DFT results

[ωB97M-V//r²SCAN+rVV10] (2×1) Si(100) with H on every dimer atom, one each, etch step (*Si)SiCl3 + HCl(g) → *SiH + SiCl4(g) (HCl breaking the last Si-Si back bond; once the site has reacted with 2 HCl), 1.18 nm² cell (remark: r2SCAN+rVV10 missed its lab check on barriers; a lower path may exist; other bonds change too): activation barrier (from the adsorbed state) = 2.53 eV, transition-state energy (relative to the separated reactants) = 2.35 eV, reverse barrier (from the adsorbed products) = 1.88 eV
[ωB97M-V//r²SCAN+rVV10] methylated amorphous SiO2 with 2.8 Si-CH3/nm² and 1.4 OH/nm² (model of SiOCH), reaction O-H* + butanal → O-(butanal·H)*, 1.45 nm² cell (remark: r2SCAN+rVV10 missed its lab check on barriers; one patch of a glass that a learned potential made; the slab may have a lower form): activation barrier (from the adsorbed state) = 1.83 eV, transition-state energy (relative to the separated reactants) = 0.96 eV
[RPBE//r²SCAN+rVV10] a-Si3N4 surface model with 4.3 NH2 sites and 4.3 NH sites per nm², etch step (*N)2(*NH)Si(NH2) + H2O(g) → (*N)2(*NH)Si(OH) + NH3(g) (H2O replacing NH2), at the Si that starts bonded to N at 1.71, N at 1.71, N at 1.81 and N at 1.85 Å, whose 1.71 Å bond breaks, 1.16 nm² cell (remark: r2SCAN+rVV10 missed its lab check on barriers; its edge-sharing tetrahedra may be unusually reactive; one patch of a glass that a learned potential made; one site of one small amorphous model; other bonds change too; the surface is metastable, as it has a lower form): activation barrier (from the adsorbed state) = 1.49 eV, transition-state energy (relative to the separated reactants) = 1.35 eV, reverse barrier (from an intermediate) = 2.48 eV
[HSE06-D3(BJ)//r²SCAN+rVV10] clean Si(001)-(2×1) with one top-layer Ge neighbour that is not bonded to the reaction site, at the nearest like site, reaction Si2H6(g) → Si2H5* + H* (dissociative adsorption) at the two atoms of one dimer (bare Si and bare Si), 2.36 nm² cell (remark: r2SCAN+rVV10 missed its lab check on barriers): activation barrier (from the adsorbed state) = 0.25 eV, transition-state energy (relative to the separated reactants) = -0.58 eV, reverse barrier = 2.08 eV, overall barrier (largest rise from any state to a later one) = 0.25 eV
[r²SCAN+rVV10] a-HfO2 (6.7 OH/nm²), reaction O-H* + BCl3 → O-BCl2* + HCl, 1.19 nm² cell (remark: this method missed its lab check on barriers; includes a surface proton's move; one patch of a glass that a learned potential made; the products lie above the transition state; the saddle covers only an earlier part of the step): activation barrier (from the adsorbed state) = 0.30 eV